Calculated properties

reaction CO* → C* + O* on Al-terminated θ-CuAl2(001) precovered with 10.9 O per nm², slab cell with a surface area of 1.46 nm²; harmonic transition-state theory on r²SCAN+rVV10//rev-vdW-DF2 (remark: the same calculation in rev-vdW-DF2 missed its lab check on clean surfaces' barriers; the surface itself rearranges; the layer rearranges into a higher form than its reference, and a lower one may exist; the layer has a lower arrangement that the search missed; the saddle has no imaginary mode on a rigid slab; may include a further rebuilding of the surface; the saddle is mainly another motion than the bond's breaking); log₁₀(k_−1/s⁻¹), reverse step, per site with θ = 1 for each reacting adsorbate, T = 300 °C: -17.7
complexation reaction [Sn(OH)4(H2O)2] + H2O2 ⇌ [Sn(HO2)(OH)3(H2O)2] + H2O in aqueous medium, ligand, in any protonation state: peroxide; r²SCAN-D4/SMD//B3LYP-D4 with no outer waters (remark: not checked against measurements, and ωB97M-V/SMD's mean absolute error on binding constants is 8.1 log units); decimal logarithm of the equilibrium constant K at 25 °C: -0.2
clean AlN(10-10), S atom (in SH; bonded to H, and to Al of the surface) of reacted H2S (split into SH (on Al) and H (on N)), coverage 1.08 × 10¹⁴ cm⁻²; r²SCAN ΔSCF on r²SCAN+rVV10 geometries (remark: its lab check passed, but had no case like this; other products may be lower); BE(S 2p3/2) relative to E_vac of the surface prior to adsorption (single-line experimental calibration): 166.68 eV
isolated slab with 8 metal-atom layers built from bulk ferroelectric Pca21 Hf0.5Zr0.5O2 in the (101) orientation, polar axis c, Hf and Zr in alternate planes, at -3% biaxial strain, with 1 × (OH⁻ added on the positive face and H⁺ added on the negative face) per 35 Å² cell; r²SCAN+rVV10 (remark: not checked against measurements); cation Bader charge averaged over cation layer 1 (layer 1 at the positive polar face): 2.60 e; cation Bader charge averaged over cation layer 2 (layer 1 at the positive polar face): 2.64 e; cation Bader charge averaged over cation layer 3 (layer 1 at the positive polar face): 2.66 e; cation Bader charge averaged over cation layer 4 (layer 1 at the positive polar face): 2.66 e; cation Bader charge averaged over cation layer 5 (layer 1 at the positive polar face): 2.66 e; cation Bader charge averaged over cation layer 6 (layer 1 at the positive polar face): 2.66 e
O + SiH(CH3)3 → OH + Si(CH3)3 (abstraction, gas phase); ωB97M-V//ωB97X-D3(BJ); molar reaction enthalpy ΔrH at T = 298 K: -30.0 kJ/mol; ΔG of reaction at 100 °C and 1 bar: -40.6 kJ/mol; ΔG of reaction at 200 °C and 1 bar: -43.4 kJ/mol; ΔG of reaction at 300 °C and 1 bar: -46.2 kJ/mol; ΔG of reaction at 400 °C and 1 bar: -48.8 kJ/mol
plasma-free ALD of iridium on (111)-oriented iridium using cyclopentadienyliridium dicarbonyl and then H2O2, doses: 10 Pa for 2 s then 100 Pa for 10 s, with 5 s purges; a mean-field microkinetic model on optB88-vdW//rev-vdW-DF2 (worse than guessing on published processes) (remark: this model missed its lab check; the precursor already loosens a ligand as it lands; the model has no sink for the precursor's carbon, so any that stays limits growth; self-limited growth); net Ir growth per cycle at 300 °C: 4.7 atoms/nm²
conversion of the ring species cyclo[CH(O)CH2CHCHCHCH]* to cyclo[CCH2CH(O)CHCHCH]* with release of H* onto Mo(110); optB88-vdW//rev-vdW-DF2 (remark: the same calculation in rev-vdW-DF2 missed its lab check); forward barrier Ea,fwd, referenced to the adsorbed reactant: 0.65 eV
hexagonal Ru (space group P6_3/mmc, No. 194), diffusion of interstitial F; r²SCAN+rVV10 on rescaled r²SCAN geometries (remark: not checked against measurements; reaching this path from the most stable site may cost more); classical migration barrier in the [001] direction (no zero-point correction): 0.54 eV; Em along [001] (incl. r2SCAN ZPE): 0.53 eV
orthorhombic Ta5P3 (space group Pnma, No. 62); rev-vdW-DF2; nearest-neighbor P-P distance: 3.290 Å; d_min(P-Ta): 2.430 Å; nearest-neighbor Ta-Ta distance: 2.824 Å
(Mg, Ta)-codoped w-AlN with Mg on 16.7% and Ta on 8.33% of cation sites, (0001) monodomain film, in-plane biaxial strain +1%, a single quasi-random Al36Mg8Ta4N48 configuration; r²SCAN+rVV10 (remark: this method missed its lab check); effective piezoelectric coefficient d33,f of a clamped film along the film normal: 8.14 pm/V
gaseous La(OH), name: hydroxolanthanum; ωB97M-V//ωB97X-D3(BJ) (remark: not checked against measurements); ionization energy (adiabatic): 5.34 eV; vertical electron affinity (VEA): 0.31 eV; adiabatic electron affinity: 0.34 eV; vertical detachment energy of the anion: 0.44 eV
monoclinic HfO2, Mo in an interstitial position (Mo_i), M_tot = 2 μ_B at q = +2, M_tot = 1 μ_B at q = +1, metastable state at q = +1; HISS; mass-weighted displacement ΔQ between charge states +2 and +1: 2.24 amu^½ Å; maximum atomic displacement between charge states +2 and +1: 0.09 Å